First-principles data

A two-dimensional crystal of In1 S1 in P6_3/mmc (3L) was studied in DFT-LDA, where its directionally averaged hole effective mass (harmonic mean) equals 3.890 m_e.
Ga1 In1 N1 Sb1(11-20) in R3m (7.8 Å slab) was studied in GGA-PBE (remark: doubtful: it includes the strain energy of another functional's geometry), where its surface energy σ equals 0.23 J m⁻².
The (11-20) surface of wurtzite CdSe in P63mc (8.6 Å film) was studied in HSE06@PBE, where its valence band maximum below the vacuum level equals 6.37 eV. In the lab, CdSe (P63mc) shows an ionisation energy of 6.65 eV.
Within r²SCAN+D3(BJ), S1 Se1 Sn1 in Pm is found to have a CBM effective mass of 0.55 m_e.
Within DFT-LDA, Pt1 S1 Se3 V1 in Pm is found to have a highest spin moment of any atom of 0.875 μ_B.
Within GGA-PBEsol, I substituting for Te in wurtzite ZnTe in P63mc (1 in 18) (remark: doubtful) is found to have a substitution energy of 1.01 eV.
The (0001) surface of beta-Si3N4 in P63/m (4.4 Å film) was studied in PBE+D3(BJ), where its EA equals 4.65 eV. In experiments on Si3N4 (amorphous), the electron affinity is 2.1 eV.
Within GGA-PBEsol, Ge5 N8 Sn1 in Pm is found to have a bulk modulus K of 144 GPa.
TaGe2 in Fddd was studied in GGA-PBEsol, where its E_f equals -0.28 eV atom⁻¹.
Neutral Sb on the Co site (Sb_Co) in Co1 Sb3 in Im-3 (Sb-rich case, periodic cell with 32 atoms) was studied in r²SCAN (remark: doubtful), where its defect formation energy equals 3.48 eV.
Within GGA-PBE, a neutral vacant Au site (Va_Au) (next to 9 Au and 3 Sb) in Au5 Sb1 in R32 (Sb-rich case, periodic cell with 24 atoms) (remark: doubtful: it includes the strain energy of another functional's geometry) is found to have a defect formation energy of 0.29 eV.
Within HSE, Cd1 Cl4 Rb2(100) in I4/mmm (13.0 Å slab) is found to have a valence band maximum below the vacuum level of 7.06 eV.
C14 HfCr2(10-10) (8.6 Å slab) was studied in r²SCAN, where its surface energy σ equals 2.83 J m⁻².
Si2GeC in P-4m2 was studied in r²SCAN, where its density of states N(E) averaged over approximately EF ± 0.4 eV equals 0.156 states/eV per atom.
Within GGA-PBEsol, Pd1 Pt1 Te4 in P2_1/c (remark: without LO-TO splitting) is found to have a top zone-centre optical mode of 162 1/cm.
Within GGA-PBEsol, a neutral H interstitial (H_i) in Al1 N1 in F-43m (N-rich case, periodic cell with 32 atoms) is found to have a defect formation energy of 2.83 eV.